First-principles data

* Fr$_{2}$NpBr$_{6}$ (francium neptunium bromide) [Fm$\bar{3}$m]: r2SCAN+rVV10 nearest neighbours (Np–Br) 2.76 Å, nearest neighbours (Fr–Br) 3.91 Å
* Y$_{3}$NiZn$_{3}$Ge$_{2}$ (yttrium nickel zinc germanide) [P$\bar{6}$2m]: DFT (r2SCAN) resistivity times mean free path along worst axis 27.7 ×10⁻¹⁶ Ω m²
* Ba3LaAl8 [R3m]: DFT (r2SCAN) field gradient Vzz (La) 1.05 ×10²¹ V/m², field gradient's asymmetry (La) 0.00, quadrupole coupling size (La) 5.21 MHz, highest NQR line (La) 1.12 MHz
* SrAgAs [I41md]: r2SCAN+rVV10 plasma frequency 0.18 eV, rms Fermi velocity 1.79 ×10⁵ m/s, lowest plasma frequency 0.14 eV, highest plasma frequency 0.19 eV
* NbPdAl intermetallic [I4mm]: DFT (r2SCAN) permittivity at 633 nm (ε1) 2.9, permittivity at 633 nm (ε2) 24
* LaBi3Ti3O12 [Pc]: DFT (r2SCAN) distance to the next valence band 0.00 eV
* Mg$_{2}$RhPd intermetallic [P4/mmm]: DFT (r2SCAN) states at the Fermi level 0.25 per eV per atom
* Y$_{2}$CoAlO$_{6}$ (yttrium cobalt aluminum oxide) [P2$_{1}$/c]: r2SCAN+U energy of formation -3.16 eV per atom
* ZnCoF$_{6}$ (zinc cobalt fluoride) [P$\bar{3}$1c]: r2SCAN+U nearest neighbours (Co–F) 1.79 Å, nearest neighbours (Zn–F) 2.02 Å
* BaZn3Sn3 [R-3m]: DFT (r2SCAN) field gradient Vzz (Ba) -4.52 ×10²¹ V/m², field gradient's asymmetry (Ba) 0.00, quadrupole coupling size (Ba) 25.8 MHz, highest NQR line (Ba) 12.9 MHz, field gradient Vzz (Zn) -3.54 ×10²¹ V/m², field gradient's asymmetry (Zn) 0.65
* CsRb2Np3S8 [R3m]: r2SCAN+rVV10 field gradient Vzz (Cs) -11.6 ×10²¹ V/m², field gradient's asymmetry (Cs) 0.05, quadrupole coupling size (Cs) 0.962 MHz, highest NQR line (Cs) 0.206 MHz
* K$_{2}$DyBiSe$_{4}$ (potassium dysprosium bismuth selenide) [P2/m]: r2SCAN+rVV10 volume 29.2 Å³ per atom
* Rb$_{4}$Tb$_{3}$NpS$_{8}$ (rubidium terbium neptunium sulfide) [R$\bar{3}$m]: r2SCAN+rVV10 effective density of valence states at 300 K 1e+20 per cm³, distance to the next valence band of its spin 0.00 eV, distance to the valence top of the other spin 1.74 eV
* BaUO$_{2}$(PO$_{4}$)F [P2$_{1}$/c]: DFT (r2SCAN) bulk modulus 59 GPa
* SrPtZn$_{2}$ intermetallic [Cmcm]: DFT (r2SCAN) unscreened plasma energy of free electrons 4.51 eV, least unscreened plasma energy over polarisations 3.01 eV, lowest plasmon 10.50 eV, plasmonic quality −ε1/ε2 at 633 nm 0.73, sunlight absorbed by an opaque piece 36 %, daylight through a 10 nm film 35 %
* Sc2ZrGa4 [Immm]: DFT (r2SCAN) largest spin moment within a sphere 0.18 μB
* MgSb2H4F16 [P-1]: r2SCAN+rVV10 mean Bader basin volume (Mg) 4.5 Å³, mean Bader basin volume (Sb) 8.2 Å³, mean Bader basin volume (H) 0.9 Å³, mean Bader basin volume (F) 14.9 Å³
* CoNi$_{2}$ intermetallic [C2/c]: DFT (r2SCAN) shear modulus 106 GPa, Young's modulus 273 GPa, Poisson ratio 0.29, density 9.23 g/cm³, hydrostatic bulk modulus 220 GPa, universal anisotropy index 1.3
* Sr2CaWO6 [Fm-3m]: r2SCAN shifted to the HSE06 gap refractive index at long wavelengths 2.00, electronic permittivity 4.02, refractive index at 589 nm 2.06, Abbe number 27, onset of direct absorption at 1 per μm 4.70 eV, calculated onset above band gap 0.42 eV
* Hf$_{3}$Rh$_{5}$ intermetallic [Pbam]: DFT (r2SCAN) states at the Fermi level 0.39 per eV per atom
* Ag$_{2}$BO$_{2}$F [Cmcm]: DFT (r2SCAN) electron mass (along a) 0.62 m_e, electron mass (along b) 0.62 m_e, electron mass (along c) 1.4 m_e
* Sc2MnSn2 [C2/m]: DFT (r2SCAN) resistivity times mean free path along worst axis 83.7 ×10⁻¹⁶ Ω m²
* Y$_{6}$GeAs$_{2}$Se$_{3}$ [C2/m]: DFT (r2SCAN) quadrupole coupling size (As) 9.70 MHz, highest NQR line (As) 4.89 MHz
* ScHfAu intermetallic [P4mm]: DFT (r2SCAN) nearest neighbours (Sc–Au) 2.90 Å, nearest neighbours (Hf–Au) 2.92 Å, nearest neighbours (Hf–Hf) 3.08 Å